First-principles data

formula; space group; theory; magnetocrystalline anisotropy constant [MJ/m³]; anisotropy energy E_ani [meV per magnetic atom]
manganese(II) selenide (MnSe); Amm2, #38; r2SCAN+SOC; 0.086; 0.025